At the DFT-LDA level, a neutral N vacancy defect (VN) (site 1 of 3) in Zr5TiN6 (P-3m1) (36-atom cell, from the pure elements) (remark: doubtful: it includes the strain energy of another functional's geometry) shows a formation energy E_f of 4.1 eV.
At the PET-OMAD-S (machine-learned potential) level, a neutral Sr vacancy defect (VSr) in Sr2Au3Al4Sb (P-4m2) (30-atom cell, from the pure elements) shows a formation energy E_f of 2.9 eV.
According to HSE06 hybrid DFT, a neutral Ca vacancy defect (VCa) in CaZnSi2N4 (I-4) (40-atom cell, from the pure elements) (remark: doubtful: it includes the strain energy of another functional's geometry) has a formation energy E_f of 7.0 eV.
At the PET-MAD-S 1.6 (machine-learned potential) level, neutral interstitial C (C_i) in Y5Ge3 (Fmmm) (32-atom cell, Y-rich) shows a formation energy E_f of 0.3 eV.
According to DFT (PBEsol), a neutral S vacancy defect (VS) (site 5 of 7) in Ta2W2S7Te (P3m1) (36-atom cell, from the pure elements) (remark: doubtful: it includes the strain energy of another functional's geometry) has a formation energy E_f of 2.8 eV.
According to PET-MAD-S 1.6 (machine-learned potential), a neutral Mo-on-Se antisite (MoSe) (site 1 of 4) in TaMoS2Se2 (P3m1) (36-atom cell, from the pure elements) (remark: doubtful: it includes the strain energy of another functional's geometry) has a formation energy E_f of 4.4 eV.
According to DFT-LDA, a neutral Te vacancy (site 1 of 2) in Sc6GeAs2Te3 (P-1) (36-atom cell, from the pure elements) (remark: doubtful: it includes the strain energy of another functional's geometry) has a formation energy E_f of 4.0 eV.
According to N12, a neutral Ti-on-Sb antisite (next to 2 Pt and 8 Ti) in Ti10PtSb5 (I422) (32-atom cell, from the pure elements) (remark: doubtful: it includes the strain energy of another functional's geometry) has a formation energy E_f of 1.7 eV.
According to HSE06 hybrid DFT, a neutral Hg vacancy defect (VHg) (site 1 of 2) in Cd3Hg3Zn2Se8 (Cmm2) (32-atom cell, from the pure elements) (remark: doubtful: it includes the strain energy of another functional's geometry) has a formation energy E_f of 3.2 eV.
According to HSE06 hybrid DFT, a neutral Ni vacancy defect (VNi) in HfNi4Si2 (P4_2/mnm) (28-atom cell, from the pure elements) (remark: doubtful: it includes the strain energy of another functional's geometry) has a formation energy E_f of 1.8 eV.
According to HSE06+D3(BJ), neutral interstitial Se (Se_i) in Hf4TiS4Se6 (P3m1) (45-atom cell, from the pure elements) (remark: doubtful: it includes the strain energy of another functional's geometry) has a formation energy E_f of 1.5 eV.
According to SevenNet-0 (machine-learned potential), a neutral Ba vacancy defect (VBa) (8-fold site) in Ba2HgAsSb (P-1) (30-atom cell, from the pure elements) has a formation energy E_f of 3.3 eV.
According to PET-OMat-S (machine-learned potential), neutral interstitial Co (Co_i) in half-Heusler NbCoGe (48-atom cell, from the pure elements) has a formation energy E_f of 1.0 eV.
According to SCAN+rVV10, a neutral Sn vacancy defect (VSn) in Ti6GaSn2 (P31m) (27-atom cell, from the pure elements) (remark: doubtful: it includes the strain energy of another functional's geometry) has a formation energy E_f of 4.1 eV.
At the DFT (PBEsol) level, a neutral Ni-on-Sc antisite (NiSc) in ScNiF5 (C2/c) (28-atom cell, from the pure elements) (remark: not the ground state) shows a formation energy E_f of 9.7 eV.
According to r2SCAN+rVV10, a neutral As vacancy (site 1 of 5) in InAl5As5Sb (Cm) (36-atom cell, from the pure elements) (remark: doubtful) has a formation energy E_f of 4.2 eV.
At the HSE06 hybrid DFT level, neutral interstitial Ti (Ti_i) in CaMg2Ti2O7 (Imm2) (24-atom cell, from the pure elements) (remark: doubtful: it includes the strain energy of another functional's geometry) shows a formation energy E_f of 1.6 eV.
At the PET-OMat-S (machine-learned potential) level, a neutral Pt-on-Rh antisite in Rh2Pt3 (I4/mmm) (45-atom cell, Rh-rich) shows a formation energy E_f of 0.1 eV.
According to r2SCAN meta-GGA, a neutral Zn vacancy defect (VZn) (site 3 of 4) in Mg3Zn4S2Se5 (R3m) (42-atom cell, from the pure elements) has a formation energy E_f of 4.1 eV.
According to DFT-LDA, a neutral O interstitial in CaSnBr4 (C2/m) (36-atom cell, from the pure elements) has a formation energy E_f of 0.0 eV.
According to r2SCAN+SOC, a neutral Y vacancy defect (VY) (14-fold site) in Y3AlN (Cmcm) (30-atom cell, from the pure elements) has a formation energy E_f of 2.8 eV.
At the r2SCAN+D3(BJ)-ATM+SOC level, a neutral S vacancy defect (VS) (site 4 of 4) in TaMoS4 (R3m) (24-atom cell, from the pure elements) shows a formation energy E_f of 3.6 eV.
At the HSE06 hybrid DFT level, a neutral In vacancy defect (VIn) (site 3 of 5) in In5SnSb3Te (P1) (30-atom cell, from the pure elements) (remark: doubtful: it includes the strain energy of another functional's geometry) shows a formation energy E_f of 2.5 eV.
According to AM05, a neutral W vacancy defect (VW) (site 3 of 3) in Ta2NbW3C6 (Cm) (24-atom cell, from the pure elements) (remark: doubtful: it includes the strain energy of another functional's geometry) has a formation energy E_f of 5.6 eV.